We ran PBEsol on the asymmetric 50.1° grain boundary (2 -3 0)/(-2 8 -7) (Σ39) in fcc Ir (remark: not checked against measurements) and found that its interfacial energy of the grain boundary is 2.04 J/m².
When SnO2 (P42/mnm) with Mo on 4.17% of the Sn sites (1.1×10²¹ cm⁻³) (periodic array of neutral dopants, at the undoped r2SCAN lattice) is calculated with r2SCAN (remark: not checked against measurements; dopant states pin the Fermi level, so the carrier count is an estimate), the (EF − E_CBM)_SOC − (EF − E_CBM)_noSOC for the rigid-band pristine host with the same number of electrons is 0.000 eV.
We ran r²SCAN+rVV10 on monoclinic (P21/c) Hf0.5Zr0.5O2 with La on 12.5% of the cation sites and Ta on 12.5% of the cation sites (stress-free, one quasi-random Hf12Zr12La4Ta4O64 cell) and found that its ECN of Ta is 6.4, its mean Ta bond length is 2.044 Å, its ECN of O is 3.2 and its mean O bond length is 2.137 Å.
When Si–Si scission in Si(SiH₃)F₂-SiH₃ (Si cluster model) by HO₂⁻ in water without O–O scission (plus 3 explicit H2O, etchant conc. 1 M, proceeding associatively) is calculated with DLPNO-CCSD(T)/CBS//B3LYP-D4 plus ωB97M-V/SMD solvation (remark: this method missed its lab check), the ΔG of the reactant complex vs. separated reactants (25 °C) is 25.1 kJ mol⁻¹, the Gibbs energy of the addition intermediate at 25 °C measured from the isolated reactants is -43.9 kJ mol⁻¹, the Gibbs energy of the second transition state relative to the separated reactants (Si-O forms, Si-Si breaks and H transfer, 25 °C) is 21.7 kJ/mol and the free energy of the product complex with respect to the isolated reactants at 25 °C is -149.9 kJ mol⁻¹.
When the gas-phase dissociative electron attachment e⁻ + Ir(EtCp)(cod) → Ir(cod)⁻ + EtCp (cod: 1,5-cyclooctadiene) is calculated with PBE0-D3(BJ)//ωB97X-D3(BJ) (remark: not checked against measurements), the thermodynamic energy threshold E_thr at 0 K is 4.54 eV.
When N_O in amorphous In-Ga-Zn-O (In:Ga:Zn = 4:1:1) (average over sites) is calculated with HSE06 (remark: a learned potential made the glass; not checked against measurements, and a related check on crystals missed; the RPA puts such levels lower in energy), the transition level (+1/-1) below Ec is 0.48 eV.
When an S atom (bonded to H and C, and to Ti of the surface) of intact adsorbed BuSH on pristine C54 TiSi₂(001) (surface concentration Γ = 0.64 nm⁻²) is calculated with RPBE ΔSCF on r²SCAN+rVV10 geometries (remark: its lab check passed, but had no case like this; the thin slab distorts; the surface is metastable, as it has a lower form), the S 2p3/2 core-level binding energy (CLBE, Fermi-level reference, aligned to one measured peak) is 163.89 eV.
When a Zn atom (bonded to 4 O; 3.97 Å from the defect) at interstitial H (charge +1; as a hydroxyl; nearest metals Zn at 2.5 Å, Zn at 2.5 Å, Zn at 2.6 Å, Zn at 2.7 Å and Ga at 3.2 Å) in amorphous In-Ga-Zn oxide (In:Ga:Zn = 1:1:4) is calculated with LAK on r²SCAN geometries (remark: such values missed their lab check; a learned potential made the glass), the C_Q (e²qQ/h) of ⁶⁷Zn is -19.8 MHz.
We ran ωB97M-V//ωB97X-D3(BJ) on the gas-phase fragmentation of GeFCl₃⁺ to Cl⁺ and neutral GeFCl₂ (remark: not checked against measurements) and found that its reaction energy for dissociation at 0 K is 5.16 eV.
When the gas-phase reaction Ta(NtBu)H(NEt2)2 → Ta(NtBu)(NEt2) + HNEt2 is calculated with CCSD(T)//PBE0-D3(BJ) (remark: not checked against measurements), the ΔrH(298 K) is 322.1 kJ mol⁻¹.
We ran transition-state theory on r²SCAN+rVV10 on the reaction O-H* + Mo(C6H6)2 → O-Mo(C6H6)(C6H6·H)* at a full inhibitor layer of acetic acid (bound by AcOH + OH* → C2H3O2* + H2O; 3.4 per nm²) on amorphous SiO₂ with 4.1 OH per 100 Å² of surface (10 Pa gas pressure, 1.45 nm² cell) (remark: not checked against measurements; one patch of a glass that a learned potential made; the slab has a lower form; with estimated vibrations) and found that its log10 of the attempt frequency for reaction from the adsorbed state in s⁻¹ at 250 °C is 12.0 and its lg(k/s⁻¹) for the reaction starting from the adsorbed state, 250 °C is -11.6.
When the gas-phase dissociative electron attachment e⁻ + Mo(NMe2)4 → Mo(NMe2)3⁻ + NMe2 is calculated with ωB97M-V//ωB97X-D3(BJ) (remark: not checked against measurements), the thermodynamic energy threshold E_thr at 0 K is 2.72 eV.